[r²SCAN] C2 Ca1 Co1 (Amm2): (ρλ)_max (worst transport axis) = 950 ×10⁻¹⁶ Ω m²
[r²SCAN] Pt5 Rh5 V2 (C2/m): electronic density of states N(E_F) with SO coupling = 0.88 per eV per atom, atomization energy per atom with SOC = 5.47 eV per atom
[r2SCAN shifted to the HSE06 gap] Cl1 Cs1 F3 Sb1 (I4̄2m): RI at 589 nm (polarization ⊥ c) = 1.79, c-axis refractive index at 589 nm = 1.61
[r²SCAN] Mg1 Ni2 Y1 (Amm2): number of electrons in occupied 4d states per Y atom = 2.4, Y 4d-band center vs. E_F (occupied states) = -2.14 eV, number of electrons in occupied 3d states per Ni atom = 9.0, Ni 3d-band center vs. E_F (occupied states) = -1.74 eV